Simulation summary

MACE-MPA-0 (machine-learned potential) gives the (010) surface of Ta2Nb2CN3 (space group C2/m) (4.5 Å film) an E_surf of 2.38 J/m².
PET-OMat-S (machine-learned potential) gives a (001) slab of FeSb₂ (space group Pnnm, no. 58) (7.8 Å film) an E_surf of 0.93 J/m².